At the SCAN level, monoclinic YScAlInN4 in Cm, no. 8 (remark: doubtful: it includes the strain energy of another functional's geometry) shows an enthalpy of formation of -1.3 eV atom⁻¹.

According to LAK, rhombohedral CsAcSSe in R3m, no. 160 (remark: doubtful: it includes the strain energy of another functional's geometry) has an enthalpy of formation of -2.1 eV atom⁻¹.

According to DFT (r2SCAN), RuCo4AlSi4 in Amm2 (remark: doubtful: it includes the strain energy of another functional's geometry) has an enthalpy of formation of -0.5 eV atom⁻¹.

At the hybrid DFT (HSE06) level, orthorhombic Hf5NbRu6 in Immm, no. 71 (remark: doubtful: it includes the strain energy of another functional's geometry) shows an enthalpy of formation of -0.9 eV atom⁻¹.